crystal, case, functional, remark, Arrhenius activation energy of the reaction from the adsorbed state (250 °C) [eV], log10 of the rate constant of the reaction from the adsorbed state in s⁻¹ (250 °C), log10 of the reverse rate constant in s⁻¹ (250 °C), log10 of the reaction probability per collision (250 °C)
amorphous SiO2 with 4.1 OH per nm², "reaction O-H* + CoCp2 → O-Co(C5H5)* + CpH (CoCp2 = bis(cyclopentadienyl)cobalt), 1.45 nm² cell, gas at 10 Pa", transition-state theory on rev-vdW-DF2//r²SCAN+rVV10, this method missed its lab check on sticking probabilities; a spin crossing wasn't calculated; one patch of a glass that a learned potential made; other bonds change too; the slab has a lower form, 0.65, 5.8, 9.7, -9.1